{"compound": "K2LiAlH6", "space_group": "Fm-3m", "system": "at 4.5 GPa", "method": "r2SCAN meta-GGA", "atomic volume [Å3/atom]": 10.5}
{"compound": "Mg3Zn3S2Te3Se", "space_group": "Cm", "method": "GGA-PBEsol", "orientationally averaged electronic relative permittivity εr,∞": 6.411, "polarization-averaged long-wavelength refractive index": 2.532}
{"compound": "Al3AsNP", "space_group": "Imm2", "system": "(001) plane strained biaxially by -3%, remaining dimensions unchanged", "method": "DFT-LDA", "remark": "doubtful: the gap is so narrow that the bands may be crossed or inverted", "calculated direct gap Eg,dir [eV]": 0.195}
{"compound": "MoNiAl", "space_group": "P-6m2", "method": "EAM (force field)", "elastic tensor component C44 [GPa]": 18.08, "Poisson's ratio (Voigt–Reuss–Hill average)": 0.379, "longitudinal wave velocity of the polycrystalline aggregate [km s⁻¹]": 4.467, "shear sound speed (polycrystalline) [km s⁻¹]": 1.974, "Debye temperature derived from elastic moduli [K]": 267.9}
{"compound": "InKO6Si2", "space_group": "C2/c", "method": "r2SCAN meta-GGA", "orientationally averaged electronic relative permittivity εr,∞": 2.927, "polarization-averaged long-wavelength refractive index": 1.711}
{"compound": "PbSr3Te4", "space_group": "Pmmm", "method": "r2SCAN meta-GGA", "atomic volume [Å3/atom]": 37.1}
{"compound": "CN2VZr2", "space_group": "Imm2", "method": "DFT-LDA", "remark": "doubtful: it includes the strain energy of another functional's geometry", "enthalpy of formation [eV atom⁻¹]": -1.63}
{"compound": "ClK3O4Te", "space_group": "P-43m", "method": "DD-r²SCANH", "calculated band gap [eV]": 7.41}